First-principles data

monoclinic P in P2/m, #10 was studied in r²SCAN and r²SCAN+rVV10, where its low-frequency dielectric constant equals 14. In experiments on P (yellow, I-43m), the static permittivity is 4.1 (298 K). NH4VO(PO4)·H2O in P21 was studied in r²SCAN+U+rVV10 and HSE06, where its low-frequency dielectric constant equals 6.